Computed values

Crystal, Case, Functional, Remark, Defect-induced initial-state Hf 4f core-level shift for one atom 3.1 Å from the defect center [eV], "Defect-induced O 1s core-level binding energy shift (initial-state approximation, single atom at 3.3 Å from the defect centre, 3rd highest in value of 3 groups there) [eV]", "Initial-state O 1s core-electron binding energy shift (ΔCEBE) induced by the defect on one atom lying 3.3 Å from its centre, the 2nd of 3 classes at that radius from highest to lowest value [eV]", "Initial-state O 1s binding-energy shift caused by the defect (mean over 2 atoms 3.3 Å from the defect's centre, the highest in value of 3 sorts there) [eV]", Defect-induced initial-state Si 2p core-level shift for one atom 3.5 Å from the defect center [eV], Defect-induced initial-state Zr 3d core-level shift for one atom 3.6 Å from the defect center [eV]
orthorhombic Hf0.5Zr0.5O2(100) on amorphous SiO2, "O vacancy with 2 Al in place of Hf and Zr beside it (charge 0; 1.1 Å into the orthorhombic Hf0.5Zr0.5O2 from the interface; nearest its centre are O at 1.7 Å, Al at 2.1 Å and O at 2.1 Å) in a stack", PBEsol on HSE06 geometries, atoms' shifts narrowly missed their lab check; one small model of the interface; the alloy is an ordered stand-in, 0.02, -0.60, -0.17, 0.18, 0.15, 0.00